Calculated properties

According to r2SCAN+rVV10, an isolated GaN(10-10) slab of 4 cation planes built from the P6_3mc wurtzite phase (bare surfaces) (remark: not checked against measurements) has a surface stress along the cell's 3.19 Å edge (positive if tensile) of -1.92 N/m, a surface stress perpendicular to the cell's 3.19 Å edge (positive if tensile) of -1.15 N/m and a magnitude of the shear surface stress along the cell's 3.19 Å edge of 0.00 N/m.